First-principles data

| compound | space group | system | method | result |
|---|---|---|---|---|
| Al8Cr4Nd | I4/mmm, tetragonal | (1 0 1) face, terminated by Al over Al and Cr2Al2 and, on the other side, terminated by NdCr2Al2 over Al | r2SCAN | mean surface energy γ 1.59 J/m^2; mean tensile surface stress averaged over in-plane directions 0.5 N/m |
| VNb2Se4 | C2/m, monoclinic | (4 0 -1) face, terminated by Se over V and Nb and, on the other side, terminated by Se over Nb | r2SCAN | mean surface energy γ 0.78 J/m^2; mean tensile surface stress averaged over in-plane directions 0.4 N/m |
| Co2Al2Si | P-3m1 | (10-10) surface, ending in Si over CoAl and, on the other side, ending in CoAl over CoAl | r2SCAN | mean surface energy γ 2.16 J/m^2; mean tensile surface stress averaged over in-plane directions 1.0 N/m |
| Al2MnSe2S2 | C2, monoclinic | (1 2 -1) face, terminated by Al2MnSe2S2 over Al2MnSe2S2 | r2SCAN | mean surface energy γ 0.68 J/m^2; ESS − EV (filled surface states) 0.83 eV; empty surface state depth below EC 0.46 eV; mean tensile surface stress averaged over in-plane directions 0.1 N/m |
| In3Sr5 | I4/mcm, tetragonal | (1 1 2) face, terminated by 2 Sr over Sr and, on the other side, terminated by Sr over 2 Sr | r2SCAN | mean surface energy γ 0.50 J/m^2; mean tensile surface stress averaged over in-plane directions 0.4 N/m |
| AlGaPt4Sc2 | P-3m1, trigonal | (0001) face, terminated by Pt over Ga and, on the other side, terminated by Sc over Pt and Al | r2SCAN | mean surface energy γ 1.61 J/m^2; mean tensile surface stress averaged over in-plane directions 0.2 N/m |
| Ti2Pt2GaSb | I-42d | (112) surface, ending in Ti over Ti and 2 Pt and, on the other side, ending in GaSb over 2 Pt | r2SCAN | mean surface energy γ 1.58 J/m^2; mean tensile surface stress averaged over in-plane directions 0.1 N/m |
| LaPd2Ga2 | P4/nmm | (001) surface, ending in Ga over 2 Pd and, on the other side, ending in La over Pd | r2SCAN | mean surface energy γ 1.26 J/m^2; mean tensile surface stress averaged over in-plane directions 1.7 N/m |
| β-V4As3 | - | (0 0 1) face, terminated by half a plane of V over As | r2SCAN | mean surface energy γ 1.45 J/m^2; mean tensile surface stress averaged over in-plane directions 0.0 N/m |
| Ca3YTi4O12 | Pm | (001) surface, ending in 2 O over Y and, on the other side, ending in 2 O over Ca | r2SCAN | mean surface energy γ 1.38 J/m^2; mean tensile surface stress averaged over in-plane directions 0.0 N/m |
| Ti6O | P-31m, trigonal | (0001) face, terminated by O over 3 Ti and, on the other side, terminated by 3 Ti over 3 Ti | r2SCAN | mean surface energy γ 2.10 J/m^2; mean tensile surface stress averaged over in-plane directions 0.5 N/m |
| In2HgCu2S5 | Cm, monoclinic | (2 0 -1) face, terminated by half a plane of Cu over S and Cu and, on the other side, terminated by half a plane of Cu over S | r2SCAN | mean surface energy γ 0.44 J/m^2; mean tensile surface stress averaged over in-plane directions -0.3 N/m |
| Hg4TeSe2S | I-42m, tetragonal | (0 0 1) face, terminated by half a plane of Hg over 2 Se and, on the other side, terminated by half a plane of Hg over TeS | r2SCAN+rVV10 | mean surface energy γ 0.25 J/m^2; mean tensile surface stress averaged over in-plane directions 0.3 N/m |
| InCu4Ho | F-43m, cubic | (1 0 0) face, terminated by Ho over 2 Cu and, on the other side, terminated by 2 Cu over In | r2SCAN | mean surface energy γ 1.66 J/m^2; mean tensile surface stress averaged over in-plane directions 2.3 N/m |
| BeAg2GeS4 | I-4, tetragonal | (0 0 1) face, terminated by half a plane of AgBe over 2 S | r2SCAN | mean surface energy γ 0.63 J/m^2; ESS − EV (filled surface states) 0.42 eV; mean tensile surface stress averaged over in-plane directions -0.5 N/m |
| MgAl2TeSe3 | P1 | (001) surface, ending in half a plane of Al over Te and, on the other side, ending in half a plane of Al over 2 Se | r2SCAN+rVV10 | mean surface energy γ 0.71 J/m^2; ESS − EV (filled surface states) 0.53 eV; empty surface state depth below EC 0.43 eV; mean tensile surface stress averaged over in-plane directions 0.6 N/m |
| Cu3AsSeS3 | Cm, monoclinic | (0 0 1) face, terminated by half a plane of Cu over 2 S and, on the other side, terminated by half a plane of Cu over SeS | r2SCAN | mean surface energy γ 0.47 J/m^2; mean tensile surface stress averaged over in-plane directions -0.1 N/m |
| Y8SiTe4Se3 | R-3m, rhombohedral | (01-12) face, terminated by 2 Y over Te2Se2 and, on the other side, terminated by 2 Y over SiTe2Se | r2SCAN+rVV10 | mean surface energy γ 0.75 J/m^2; mean tensile surface stress averaged over in-plane directions 1.4 N/m |
| KCuAlF6 | Pnma | (001) surface, ending in 2 F over F and, on the other side, ending in K over 3 F | r2SCAN | mean surface energy γ 0.69 J/m^2; empty surface state depth below EC 0.25 eV; mean tensile surface stress averaged over in-plane directions -0.2 N/m |
| AlCoBi2O6 | R3, rhombohedral | (10-11) face, terminated by half a plane of O over Bi, O, O and Al and, on the other side, terminated by half a plane of O over Co, O and O | r2SCAN+U | mean surface energy γ 1.50 J/m^2; mean tensile surface stress averaged over in-plane directions -0.9 N/m |
| PtY2 | Pnma, orthorhombic | (1 0 0) face, terminated by half a plane of Y over Y and, on the other side, terminated by half a plane of Y over Y and Pt | r2SCAN | mean surface energy γ 1.24 J/m^2; mean tensile surface stress averaged over in-plane directions 2.1 N/m |
| half-Heusler SnAuMg | - | (1 0 0) face, terminated by Au over MgSn and, on the other side, terminated by MgSn over Au | r2SCAN | mean surface energy γ 1.08 J/m^2; mean tensile surface stress averaged over in-plane directions 0.2 N/m |
| GaAl3N4 | Cm | (001) surface, ending in Al over N and N and, on the other side, ending in Ga over N | r2SCAN | mean surface energy γ 3.22 J/m^2; mean tensile surface stress averaged over in-plane directions -0.3 N/m |
| Pt3Ge2 | Cmcm | (010) surface, ending in Pt over 2 Ge and, on the other side, ending in 2 Pt over Ge | r2SCAN | mean surface energy γ 1.33 J/m^2; mean tensile surface stress averaged over in-plane directions 1.6 N/m |